Computed values

Compound & Space group & System & Theory & Remark & Result \\
\hline
monoclinic Sc4TiO8 & C2/m & biaxially strained by -0.75% in the (010) plane & rigid-ion Morse (force field) & doubtful: it relaxed to a cell whose proportions differ from the given one's by over 8% & volume 13.2 Å³/atom \\
monoclinic GaAlP2 & P2/m & - & PBEsol & - & energy of formation -0.28 eV/atom \\
BaCaMo4O8 & Amm2 & +3.6% uniaxial strain along [001] & r2SCAN & - & volume 12.0 Å³/atom \\
monoclinic Ta2Nb4Mo3W3 & Cm & - & r2SCAN+SOC & - & volume 16.7 Å³/atom \\
monoclinic KAgTl2O2 & Cm & - & r2SCAN & - & energy of formation -0.69 eV/atom \\
AgCuAl2O4 & P-6m2 & -1% biaxial strain in the (0001) plane & rMS-RPBEl & - & energy relative to the unstrained cell 2.653 meV/atom; mean in-plane stress, positive in tension -3.565 GPa \\
Hg7Se3Te4 & R3m & - & r2SCAN & - & lowest optical phonon at the zone centre (negative if imaginary) 12.67 cm⁻¹ \\
Cu2SnCl6 & R3 & +3% biaxial strain in the (0001) plane & rVV10 & - & lowest optical phonon at the zone centre (negative if imaginary) 61.26 cm⁻¹ \\